First-principles data

formula & symmetry & method & result \\
\hline
Y$_2$InN & R-3m, #166 & r2SCAN & number of electrons in occupied 4d states per Y atom 1.7; occupied Y 4d band center relative to the Fermi level -2.32 eV; number of electrons in occupied 5s states per In atom 1.2; occupied In 5s band center relative to the Fermi level -5.04 eV; number of electrons in occupied 5p states per In atom 2.2; occupied In 5p band center relative to the Fermi level -1.69 eV \\
CsAsF6 & R-3 & r2SCAN & number of electrons in occupied 5p states per Cs atom 6.0; DOS-weighted average of E − E$_{VBM}$ over occupied Cs 5p states -3.18 eV; number of electrons in occupied 4s states per As atom 0.6; DOS-weighted average of E − E$_{VBM}$ over occupied As 4s states -8.16 eV; number of electrons in occupied 4p states per As atom 0.9; DOS-weighted average of E − E$_{VBM}$ over occupied As 4p states -4.39 eV \\
La$_2$Pd$_6$Sb$_3$ & P-62m, #189 & r2SCAN & number of electrons in occupied 5d states per La atom 2.1; occupied La 5d band center relative to the Fermi level -2.75 eV; number of electrons in occupied 4f states per La atom 0.2; occupied La 4f band center relative to the Fermi level -2.11 eV; number of electrons in occupied 4d states per Pd atom 9.4; occupied Pd 4d band center relative to the Fermi level -3.10 eV \\
CsK$_2$VSe$_4$ & I-42m, #121 & r²SCAN+rVV10 & number of electrons in occupied 5p states per Cs atom 6.0; DOS-weighted average of E − E$_{VBM}$ over occupied Cs 5p states -7.90 eV; number of electrons in occupied 3p states per K atom 6.0; DOS-weighted average of E − E$_{VBM}$ over occupied K 3p states -13.35 eV; number of electrons in occupied 3d states per V atom 3.7; DOS-weighted average of E − E$_{VBM}$ over occupied V 3d states -1.87 eV \\
La$_6$PtSe$_5$ & C2/m, #12 & r²SCAN+rVV10 & number of electrons in occupied 4p states per Se atom 4.5; occupied Se 4p band center relative to the Fermi level -4.21 eV \\
C$_{18}$H$_{10}$N$_2$S$_2$ & Pmn2$_1$, #31 & r²SCAN+rVV10 & number of electrons in occupied 2p states per C atom 2.8; DOS-weighted average of E − E$_{VBM}$ over occupied C 2p states -5.27 eV; number of electrons in occupied 1s states per H atom 0.7; DOS-weighted average of E − E$_{VBM}$ over occupied H 1s states -6.14 eV; number of electrons in occupied 2p states per N atom 3.5; DOS-weighted average of E − E$_{VBM}$ over occupied N 2p states -3.80 eV \\
CaTaIr & P4/nmm, #129 & r2SCAN & number of electrons in occupied 5d states per Ta atom 4.1; occupied Ta 5d band center relative to the Fermi level -2.87 eV; number of electrons in occupied 5d states per Ir atom 8.0; occupied Ir 5d band center relative to the Fermi level -3.42 eV \\
C$_{13}$H$_{18}$N$_4$S & P-1, #2 & r²SCAN+rVV10 & number of electrons in occupied 2p states per C atom 2.8; DOS-weighted average of E − E$_{VBM}$ over occupied C 2p states -4.69 eV; number of electrons in occupied 1s states per H atom 0.6; DOS-weighted average of E − E$_{VBM}$ over occupied H 1s states -4.93 eV; number of electrons in occupied 2p states per N atom 2.8; DOS-weighted average of E − E$_{VBM}$ over occupied N 2p states -5.28 eV \\
CoSc$_6$Br$_{10}$ & P-1, #2 & r²SCAN+rVV10 & number of electrons in occupied 3d states per Co atom 7.8; DOS-weighted average of E − E$_{VBM}$ over occupied Co 3d states -1.91 eV; number of electrons in occupied 3d states per Sc atom 1.8; DOS-weighted average of E − E$_{VBM}$ over occupied Sc 3d states -2.53 eV; number of electrons in occupied 4p states per Br atom 5.4; DOS-weighted average of E − E$_{VBM}$ over occupied Br 4p states -4.54 eV \\
LuRhZn4 & F-43m & r2SCAN & number of electrons in occupied 5d states per Lu atom 2.9; DOS-weighted average of E − E$_{VBM}$ over occupied Lu 5d states -3.15 eV; number of electrons in occupied 4f states per Lu atom 14; DOS-weighted average of E − E$_{VBM}$ over occupied Lu 4f states -5.08 eV; number of electrons in occupied 4d states per Rh atom 8.6; DOS-weighted average of E − E$_{VBM}$ over occupied Rh 4d states -2.52 eV \\
Y$_5$Tc$_2$O$_{12}$ & C2/m, #12 & r2SCAN & number of electrons in occupied 4d states per Y atom 1.2; DOS-weighted average of E − E$_{VBM}$ over occupied Y 4d states -3.59 eV; number of electrons in occupied 4d states per Tc atom 4.7; DOS-weighted average of E − E$_{VBM}$ over occupied Tc 4d states -4.33 eV; number of electrons in occupied 2p states per O atom 4.9; DOS-weighted average of E − E$_{VBM}$ over occupied O 2p states -3.43 eV \\
qtz-C$_8$H$_4$F$_6$N$_4$Zn & - & r²SCAN+rVV10 & number of electrons in occupied 3d states per Zn atom 9.9; DOS-weighted average of E − E$_{VBM}$ over occupied Zn 3d states -4.80 eV; number of electrons in occupied 2p states per C atom 2.3; DOS-weighted average of E − E$_{VBM}$ over occupied C 2p states -5.20 eV; number of electrons in occupied 2p states per N atom 3.7; DOS-weighted average of E − E$_{VBM}$ over occupied N 2p states -4.25 eV \\
Zn3Po2Se & Cc & r²SCAN+rVV10 & number of electrons in occupied 3d states per Zn atom 10; DOS-weighted average of E − E$_{VBM}$ over occupied Zn 3d states -7.05 eV; number of electrons in occupied 6p states per Po atom 5.0; DOS-weighted average of E − E$_{VBM}$ over occupied Po 6p states -2.29 eV; number of electrons in occupied 4p states per Se atom 5.1; DOS-weighted average of E − E$_{VBM}$ over occupied Se 4p states -3.33 eV \\
TlAgTeF$_6$ & P3, #143 & r2SCAN & number of electrons in occupied 6s states per Tl atom 1.9; DOS-weighted average of E − E$_{VBM}$ over occupied Tl 6s states -1.69 eV; number of electrons in occupied 6p states per Tl atom 0.4; DOS-weighted average of E − E$_{VBM}$ over occupied Tl 6p states -3.48 eV; number of electrons in occupied 4d states per Ag atom 9.9; DOS-weighted average of E − E$_{VBM}$ over occupied Ag 4d states -0.67 eV \\
Rb3TlCr2O8 & P-3m1 & r2SCAN & number of electrons in occupied 3d states per Cr atom 3.9; DOS-weighted average of E − E$_{VBM}$ over occupied Cr 3d states -3.71 eV; number of electrons in occupied 2p states per O atom 4.8; DOS-weighted average of E − E$_{VBM}$ over occupied O 2p states -2.14 eV \\
VPO$_4$ & Pnma, #62 & r²SCAN+U & number of electrons in occupied 3d states per V atom 3.0; DOS-weighted average of E − E$_{VBM}$ over occupied V 3d states -2.14 eV; number of electrons in occupied 3p states per P atom 1.0; DOS-weighted average of E − E$_{VBM}$ over occupied P 3p states -6.59 eV; number of electrons in occupied 2p states per O atom 5.0; DOS-weighted average of E − E$_{VBM}$ over occupied O 2p states -4.33 eV \\
UCl3·7H2O & P-1 & r²SCAN+rVV10 & number of electrons in occupied 6d states per U atom 1.1; DOS-weighted average of E − E$_{VBM}$ over occupied U 6d states -7.13 eV; number of electrons in occupied 5f states per U atom 3.2; DOS-weighted average of E − E$_{VBM}$ over occupied U 5f states -0.07 eV; number of electrons in occupied 2p states per O atom 4.9; DOS-weighted average of E − E$_{VBM}$ over occupied O 2p states -7.99 eV \\
C$_8$H$_7$NO$_4$S & P-1, #2 & r²SCAN+rVV10 & number of electrons in occupied 2p states per N atom 1.9; DOS-weighted average of E − E$_{VBM}$ over occupied N 2p states -8.26 eV; number of electrons in occupied 3p states per S atom 3.8; DOS-weighted average of E − E$_{VBM}$ over occupied S 3p states -2.90 eV \\
WFe$_{14}$Al & P4/mmm, #123 & r2SCAN & number of electrons in occupied 5d states per W atom 5.1; occupied W 5d band center relative to the Fermi level -3.35 eV; number of electrons in occupied 3d states per Fe atom 6.8; occupied Fe 3d band center relative to the Fermi level -2.46 eV; number of electrons in occupied 3p states per Al atom 2.8; occupied Al 3p band center relative to the Fermi level -3.66 eV \\
NiPt$_{12}$Ga$_3$ & P4/mmm, #123 & r2SCAN & number of electrons in occupied 4p states per Ga atom 2.1; occupied Ga 4p band center relative to the Fermi level -5.05 eV \\
Hf$_6$CoBi$_2$ & P-62m, #189 & r2SCAN & number of electrons in occupied 6p states per Bi atom 3.6; occupied Bi 6p band center relative to the Fermi level -3.87 eV \\
C$_{14}$H$_{26}$CdN$_2$O$_{12}$ & P-1, #2 & r²SCAN+rVV10 & number of electrons in occupied 2p states per N atom 3.6; DOS-weighted average of E − E$_{VBM}$ over occupied N 2p states -3.82 eV; number of electrons in occupied 1s states per H atom 0.5; DOS-weighted average of E − E$_{VBM}$ over occupied H 1s states -5.92 eV; number of electrons in occupied 4d states per Cd atom 10; DOS-weighted average of E − E$_{VBM}$ over occupied Cd 4d states -5.59 eV \\
Y$_4$GaSi$_3$ & Pmm2, #25 & r2SCAN & number of electrons in occupied 4d states per Y atom 2.1; occupied Y 4d band center relative to the Fermi level -2.03 eV; number of electrons in occupied 4s states per Ga atom 1.1; occupied Ga 4s band center relative to the Fermi level -6.56 eV; number of electrons in occupied 4p states per Ga atom 2.4; occupied Ga 4p band center relative to the Fermi level -2.34 eV \\
HgOsBr6 & C2/c & r²SCAN+rVV10 & number of electrons in occupied 5d states per Hg atom 10; DOS-weighted average of E − E$_{VBM}$ over occupied Hg 5d states -6.18 eV; number of electrons in occupied 5d states per Os atom 6.3; DOS-weighted average of E − E$_{VBM}$ over occupied Os 5d states -2.79 eV; number of electrons in occupied 4p states per Br atom 5.3; DOS-weighted average of E − E$_{VBM}$ over occupied Br 4p states -2.40 eV \\